First-principles data

r²SCAN gives an O atom (neighbours Ga at 1.83 Å (which has 3 O), Ga at 1.86 Å (4 O), Zn at 2.07 Å (4 O); 2.69 Å from the defect) at an O vacancy (charge +1; the missing O was bonded to 3 Ga; nearest metals Ga at 1.6 Å, Ga at 1.9 Å, Ga at 2.2 Å, Zn at 3.4 Å and Ga at 3.5 Å) in amorphous gallium zinc oxide with an atomic Ga:Zn ratio of 2:1 (remark: not checked against measurements; a learned potential made the glass; this form is never the stable one in HSE06) a ¹⁷O a_iso of -43.1 MHz, a smallest-magnitude principal value of the ¹⁷O hyperfine tensor of -27.3 MHz, a principal ¹⁷O hyperfine coupling constant of intermediate magnitude of -28.0 MHz and a largest-magnitude principal component of the oxygen-17 hyperfine interaction of -74.1 MHz.

LAK on r²SCAN geometries predicts that an In atom (bonded to 4 O and 1 H; to 5 O without the defect; 2.08 Å from the defect) at an O vacancy holding one H (charge +1; as H on metal; the missing O was bonded to 3 In; nearest metals In at 2.1 Å, In at 2.2 Å, In at 2.4 Å, In at 3.1 Å and In at 3.2 Å) in amorphous oxide with a metal composition of In:Ga:Zn = 4:2:3 (remark: such values missed their lab check, which had only other elements; a learned potential made the glass) has a ¹¹⁵In NQCC (C_Q) of 220 MHz.

HSE06-D3//r²SCAN+rVV10 predicts that butanal adsorbed on amorphous SiO2 with 2.1 OSiMe3 and 2.1 OH per nm² (coverage 0.69 per nm², reacted: C5H11O (with CH3 from the surface, on Si)) (remark: not checked against measurements; one small patch, and a learned potential made the glass; the surface is metastable, as it has a lower form; other products may be lower) has a ΔE_ads, reactive, from the gas phase (exothermic < 0) of -1.90 eV.

PBEsol predicts that the band of the antisymmetric deformation of CH3 bonded to Si (6 modes per cell) at the reacting site after the step N-H* + SiMe3(NMe2) → N-SiMe3* + HNMe2 on 2×1-reconstructed (100) face of silicon with each row consisting of identically oriented NH₂–Si–Si–H dimers (simulation cell of 1.2 nm²) (remark: not checked against measurements; the product may have lower forms) has an IR band intensity per simulation cell (electric field along the surface normal) of 9.4 km/mol.